{"compound": "triclinic ordered GeSe0.25S0.75", "space_group": "P-1, #2", "system": "Ge-site Sr (Sr_Ge), alloy with ordered site occupancy, 2i crystallographic site with 3 adjacent sulfur atoms, 2.44 Å away on average", "method": "DD-RSH-CAM", "only stable charge [e]": 0.00}
{"compound": "vitreous HfAl2O5", "system": "one triplet O2 molecule, at one cell's bottleneck, in a ring of 3 Al, 1 Hf and 4 O atoms, centred 1.84 Å from the nearest atom of the undisturbed glass, closest contact O to O 2.11 Å", "method": "transition-state theory on r2SCAN+rVV10", "remark": "not checked against measurements; a learned potential made the glass; bonds of the glass change; the search can miss sites where the gas takes an electron or reacts; for the intact gas, which may also react with the glass; the gas is partly an ion, which semilocal DFT favours; some of the gas's spin passes to the glass; another electronic state may be lower; a lower path may be missing; uncertain by an order of magnitude or more; a real film may be far more permeable", "log10 of the permeability in mol/(m s Pa) (that cell's, dilute gas, 25 °C)": -72.1, "log10 of the permeability in mol/(m s Pa) (that cell's, dilute gas, 200 °C)": -51.4, "log10 of the permeability in mol/(m s Pa) (that cell's, dilute gas, 400 °C)": -40.8}
{"compound": "SiH3N(CH3)2 adsorbed on Ru/Si-terminated CsCl-type RuSi(110) precovered with 4.1 N(CH3)2 per nm²", "system": "0.97 nm² cell", "method": "optB88-vdW//rev-vdW-DF2", "remark": "the same calculation in rev-vdW-DF2 missed its lab check on clean surfaces; the surface itself rearranges; the layer rearranges into a higher form than its reference, and a lower one may exist; a pose with a barely broken bond is lower; an adsorbed state may be short-lived", "adsorption energy (negative if bound) [eV]": -0.90}
{"compound": "4H-silicon carbide", "system": "C-Cl pair (C_Si–Cl_C), 4H polytype, C(h) and Si(k) sites, q = 0, S = 1/2, symmetry ~Cs", "method": "DFT-HSE06", "net spin on all the C atoms [electrons]": 0.29, "net spin on all the Cl atoms [electrons]": 0.02, "net spin on all the Si atoms [electrons]": 0.69}
{"compound": "additional O atom in a-Ni50Zr50", "system": "single configuration, highest saddle point along the easiest infinite (percolating) pathway, Ni/Zr/Zr/Zr neighbours at 1.92/2.06/2.10/2.17 Å, no zero-point correction", "method": "DFT-r2SCAN", "remark": "not checked against measurements; for H in metallic glasses such barriers are mostly above the measured ones; a learned potential made the glass", "activation energy of permeation (per atom, from triplet O2 gas) [eV]": -3.67}
{"compound": "rutile GeO2", "space_group": "P42/mnm", "system": "F on O's site next to Si on Ge's site, charge +1, C2v symmetry, atom: the defect's F, with 2 Ge, 1 Si and 1 O as neighbours", "method": "DFT-r2SCAN", "single-atom (Einstein) wavenumber (stiffest axis, with all other atoms held) [cm-1]": 409, "single-atom (Einstein) wavenumber (middle axis, with all other atoms held) [cm-1]": 354, "single-atom (Einstein) wavenumber (softest axis, with all other atoms held) [cm-1]": 281}
{"compound": "aqueous conversion of [Cd(C4H4O6)(H2O)5] (capped trigonal prismatic, singlet, ligand bound by 1 alcohol OH and 1 carboxyl O, protonated at alcohol O and coordinated alcohol O) to [Cd(C4H4O6)(H2O)4] (octahedral, singlet, ligand bound by 2 carboxyl O, protonated at alcohol O ×2)", "system": "balanced by liquid water; ligand, in any protonation state: L-tartrate", "method": "r2SCAN-D4/SMD//B3LYP-D4 with no outer waters", "remark": "not checked against measurements", "standard Gibbs energy change at 25 °C [kJ/mol]": -11.1}
{"compound": "cubic nickel disilicide", "space_group": "Fm-3m, #225", "system": "vacancy-mediated migration of K, substituting for Si, as a complex with a vacant Si site", "method": "optB86b-vdW on r2SCAN geometries", "remark": "not checked against measurements", "solute-vacancy binding energy (positive if they attract) [eV]": 1.80}
{"compound": "ordered Hf0.5Zr0.5O2", "space_group": "Pc, #7", "system": "Hf-site Pt (Pt_Hf), polar orthorhombic phase, Hf and Zr in alternate (001) planes, charge -3, spin 1/2, about C1 symmetry, nucleus: Zr with 7 O at 2.07 to 2.32 Å, 3.9 Å from the atom with the most spin", "method": "DFT-HSE06", "remark": "hardly checked against measurements for such a metal; this charge is never the stable one; the isotropic part is numerically unsure by about 3 MHz; the isotropic part lacks core polarization", "isotropic ⁹¹Zr hyperfine coupling a [MHz]": -6.30}
{"compound": "clean Pd(111)", "system": "O atom (bonded to 3 Pd of the surface) of adsorbed atomic O, θ = 0.95 nm⁻²", "method": "r2SCAN on r2SCAN+rVV10 geometries", "Bader charge of O (ground state) [e]": -0.70, "Bader charge of O (with the core hole, counting its charge) [e]": -0.61, "adsorbate's gain of Bader electrons with the core hole (which overstates the charge transfer)": 0.91}
{"compound": "substitutional magnesium (Mg_Ga) near the interface in an amorphous Al2O3-on-InGa3Zn2O8 stack, both layers amorphous", "system": "a-InGa3Zn2O8 side, 0.3 Å from interface 1, site with 4 O nearest neighbors", "method": "DFT-HSE06", "remark": "one site in one model; this method missed its lab check; includes rebonding", "vertical level above valence band of amorphous InGa3Zn2O8 (charge 0 to -1) [eV]": 2.86, "relaxation energy after the vertical transition (charge 0 to -1) [eV]": 1.72, "mass-weighted displacement ΔQ between the charge states (0/-1) [amu^½ Å]": 5.2}
{"compound": "vitreous Nb2O5", "system": "reaction Nb-O + CH3OH → Nb-OCH3 + H-O of one molecule with one Nb-O bond, one scissile bond of 3.39 Å selected for a low-lying transition state, with 5 O around the target Nb and 2 Nb around the leaving O, whose other bonds are at 113° and 134° to it", "method": "transition-state theory on r2SCAN+rVV10", "remark": "not checked against measurements; a learned potential made the glass; other bonds change too; the search is unsure in glasses with a metal; rough, as the saddle's unstable mode wasn't resolved; the attacked bond doesn't fully break; no tunnelling or back reaction", "log10 of the rate constant in s⁻¹ (once the molecule is beside the bond, 400 °C)": 11.3, "log10 of the rate constant in s⁻¹ (once the molecule is beside the bond, 900 °C)": 12.1}
{"compound": "elementary step Rh(CH2CHCH2)3* → Rh(CH2CHCH2)2(CH2CHCH)* + H* on CO-covered Rh(111) with 7.6 preadsorbed CO per nm²", "system": "1.57 nm² of surface per periodic cell", "method": "r2SCAN+rVV10//rev-vdW-DF2", "remark": "the same calculation in rev-vdW-DF2 missed its lab check on clean surfaces' barriers; the slab's lower magnetic state isn't used; the clean surface's value is doubtful", "energy of the transition state less that on the clean surface, both relative to the gas [eV]": -0.95}
{"compound": "the aqueous cleavage of the Si-O bond of Si(OSiH3)(OH)F-OSiH3 (a cluster model of SiO2) by HF2⁻ with NH4⁺", "system": "3 further explicit waters, etchant at 1 mol/L, its parts already together, associative path", "method": "ωB97M-V/C-PCM//B3LYP-D4", "remark": "this method missed its lab check", "Gibbs energy of the reactant complex relative to the separated reactants (25 °C) [kJ/mol]": 30.4, "Gibbs energy of the first intermediate relative to the separated reactants (adduct, 25 °C) [kJ/mol]": 20.9, "Gibbs energy of the second intermediate relative to the separated reactants (adduct, 25 °C) [kJ/mol]": 30.4, "Gibbs energy of the third transition state relative to the separated reactants (Si-O breaks, 25 °C) [kJ/mol]": 42.5, "Gibbs energy of the product complex relative to the separated reactants (25 °C) [kJ/mol]": 8.2}
{"compound": "amorphous indium gallium zinc oxide with an atomic ratio of In:Ga:Zn = 3:1:1", "system": "O atom (bonded to 3 In and 1 Ga; 3.91 Å from the defect) at an O vacancy holding one H (charge +1; as H on metal; the missing O was bonded to 4 In; nearest metals In at 2.1 Å, In at 2.2 Å, In at 2.6 Å, In at 2.6 Å and In at 3.7 Å)", "method": "DFT-r2SCAN", "remark": "not checked against measurements; a learned potential made the glass; without the cell's charged background, about 0.2 eV higher per unit of positive charge; with the core hole its sign may differ", "initial-state O 1s binding-energy shift (relative to its element's mean in the defect-free film) [eV]": 0.29, "initial-state O 1s binding-energy shift (relative to the same atom without the defect) [eV]": 0.01}
{"compound": "chlorine-doped 2H-MoS2 (P63/mmc) at a doping concentration of 2.3×10²¹ cm⁻³ (6.25% of S sites)", "system": "bulk, neutral dopants in a periodic supercell, pristine r2SCAN+rVV10 lattice constants, 3m site symmetry, SOC neglected", "method": "LAK on r2SCAN+rVV10 geometries", "remark": "not checked against measurements; another form is close in energy, and other methods may prefer it; its carriers are neither clearly free nor bound", "magnetic moment per dopant [μB]": 0.95, "magnetic moment on Cl [μB]": 0.05, "magnetic moment on Cl's neighbors [μB]": 1.05}